{"formula": "GaAl2P3", "sg": "P3m1, trigonal", "case": "-1.6% axial strain in the [0001] direction", "xc": "GFN1-xTB (tight binding)", "strain-induced change in total energy [meV per atom]": 1.964, "uniaxial stress σ (positive in tension) [GPa]": -1.898}
{"formula": "ScBr2I", "sg": "C2/m, monoclinic", "case": "biaxially strained by -1.2% in the (001) plane", "xc": "PET-MAD-S 1.6+D3(BJ) (machine-learned potential)", "strain-induced change in total energy [meV per atom]": 1.474, "direction-averaged in-plane stress σip (positive for tension) [GPa]": -0.614}
{"formula": "Ti5Al11", "sg": "P4mm, tetragonal", "case": "+3.6% axial strain in the [110] direction", "xc": "EAM (force field)", "strain-induced change in total energy [meV per atom]": 8.423, "uniaxial stress σ (positive in tension) [GPa]": 4.039}
{"formula": "Nb4Mo3Ru", "sg": "Pmmm, orthorhombic", "case": "biaxially strained by -1% in the (001) plane", "xc": "PET-OMat-S (machine-learned potential)", "strain-induced change in total energy [meV per atom]": 3.324, "direction-averaged in-plane stress σip (positive for tension) [GPa]": -3.244}
{"formula": "SrPtH4", "sg": "Immm, orthorhombic", "case": "strained +1.12% in shear between [001] and [100]", "xc": "PET-OMat-S (machine-learned potential)", "strain-induced change in total energy [meV per atom]": 0.070, "τ_shear [GPa]": 0.119}
{"formula": "MgRh4CoGa2", "sg": "P4/mmm, tetragonal", "case": "strained +2.4% in shear between [001] and [110]", "xc": "r2SCAN meta-GGA", "remark": "doubtful: the cells may be in different spin or electronic states, so their differences needn't come from the stated change", "strain-induced change in total energy [meV per atom]": 0.917}
{"formula": "ordered GeSSe0.5Te0.5", "sg": "Pm, monoclinic", "case": "biaxially strained by +1.5% in the (100) plane", "xc": "r²SCAN+D3(BJ)", "remark": "doubtful", "strain-induced change in total energy [meV per atom]": 4.491}
{"formula": "ordered Ga2.5Al0.5NAs2", "sg": "Cm, monoclinic", "case": "-3% axial strain in the [001] direction", "xc": "r2SCAN meta-GGA", "strain-induced change in total energy [meV per atom]": 8.349, "uniaxial stress σ (positive in tension) [GPa]": -4.935}
{"formula": "ordered Mg0.5Hg0.25Zn0.25S", "sg": "Cm, monoclinic", "case": "biaxially strained by -3% in the (010) plane", "xc": "PBEsol+D3(BJ)", "strain-induced change in total energy [meV per atom]": 10.33, "direction-averaged in-plane stress σip (positive for tension) [GPa]": -2.493}
{"formula": "ordered Ge0.5Si0.5O2", "sg": "I4_1md, tetragonal", "case": "under biaxial strain of +3% in the (001) plane, other dimensions fixed", "xc": "PBEsol+D3(BJ)", "strain-induced change in total energy [meV per atom]": 23.15, "direction-averaged in-plane stress σip (positive for tension) [GPa]": 13.54}
{"formula": "In3Ga3PSb5", "sg": "Pm", "case": "+0.8% uniaxial strain along [001]", "xc": "DFT (PBEsol)", "strain-induced change in total energy [meV per atom]": 0.480, "uniaxial stress σ (positive in tension) [GPa]": 0.683}
{"formula": "CsH5P2O8", "sg": "P-1, triclinic", "case": "biaxially strained by +3% in the (100) plane", "xc": "DFT (PBEsol)", "strain-induced change in total energy [meV per atom]": 1.033, "direction-averaged in-plane stress σip (positive for tension) [GPa]": 0.663}
{"formula": "Sr2Sc2O5", "sg": "P4/mmm, tetragonal", "case": "-2% axial strain in the [100] direction", "xc": "vdW-DF2", "strain-induced change in total energy [meV per atom]": 0.115, "uniaxial stress σ (positive in tension) [GPa]": -0.079}
{"formula": "RuCoNi2", "sg": "Imm2, orthorhombic", "case": "-0.75% axial strain in the [001] direction", "xc": "PET-OMat-S (machine-learned potential)", "strain-induced change in total energy [meV per atom]": 0.553, "uniaxial stress σ (positive in tension) [GPa]": -1.958}
{"formula": "SiO2", "sg": "Cc, monoclinic", "case": "strained +3% in shear between [010] and [001]", "xc": "WC", "strain-induced change in total energy [meV per atom]": 0.919, "τ_shear [GPa]": 0.695}
{"formula": "ordered In0.6Sc0.4N", "sg": "C2/m, monoclinic", "case": "uniaxial strain ∥ [001]: +3%, transverse dimensions constant", "xc": "PET-OMAD-S (machine-learned potential)", "strain-induced change in total energy [meV per atom]": 11.24, "uniaxial stress σ (positive in tension) [GPa]": 9.845}